Calculated properties

Compound	System	Method	Remark	IE of occupied level 7, numbered from the top with degenerate levels merged [eV]	IE of occupied level 8, numbered from the top with degenerate levels merged [eV]	IE of occupied level 9, numbered from the top with degenerate levels merged [eV]	IE of occupied level 10, numbered from the top with degenerate levels merged [eV]	IE of occupied level 11, numbered from the top with degenerate levels merged [eV]	IE of occupied level 12, numbered from the top with degenerate levels merged [eV]
gaseous AsF4	name: arsenic tetrafluoride	G0W0@ωB97X-D3(BJ)//ωB97X-D3(BJ)	not checked against measurements	18.8	19.2	22.6	23.1	37.1	38.0
gaseous Mo(allyl)(CO)2	name: (allyl)dicarbonylmolybdenum	G0W0@ωB97X-D3(BJ)//ωB97X-D3(BJ)	not checked against measurements; a ground state's spin is unsure	13.3	13.6	14.0	14.2	14.7	14.9